Calculated properties

## Cl-modified (100) Si (2×1 reconstruction, starting termination of one H per dimer atom, 0.8 Cl-for-H substitutions per nm²), recoil ejection of Cl from the surface, kick along the outward normal to the Cl atom, which has 1 Cl-Si bond to the surface and is outermost, 1.18 nm² cell at 0 K, one trajectory after a recoil of 5.013 eV
r2SCAN molecular dynamics results
site-projected magnetic moment of the Cl (atomic spheres) at 10.17 fs: 0.00 μB
site-projected magnetic moment of the Cl (atomic spheres) at 22.44 fs: 0.00 μB
site-projected magnetic moment of the Cl (atomic spheres) at 35.64 fs: 0.00 μB
site-projected magnetic moment of the Cl (atomic spheres) at 53.24 fs: 0.32 μB
site-projected magnetic moment of the Cl (atomic spheres) at 77.44 fs: 0.44 μB